First-principles data

KRbH2 in P4/mmm; PBE; static dielectric constant: 15.2
lithium zinc thiophosphate in I-4, pressurized to 2 GPa; r2SCAN; static dielectric constant: 7.1
tetragonal lead(II) titanate in P4mm, pressurized to 5 GPa; PBEsol; static dielectric constant: 254.2; vs experiment: PbTiO3 (tetragonal perovskite, P4mm) at ambient pressure: static permittivity 200 (298 K)
GeSiO4 in Cmmm, +3% biaxial strain in the (001) plane, other dimensions held; LDA; static dielectric constant: 15.2
CuCNSe in R3m, lattice parameters set to CuCNS values; PBEsol; static dielectric constant: 6.8
aluminum(III) oxide in R-3, ε_[0001] = +2%, uniaxial; PBEsol; static dielectric constant: 9.4; vs experiment: unstrained Al2O3 (corundum, R-3c): static permittivity 10 (microwave ceramic)
Ba3S2Se in P-6m2; PBEsol; static dielectric constant: 13.6
SnSiO4 in Cmmm, biaxially strained by -1.6% in the (100) plane; PBE; static dielectric constant: 12.4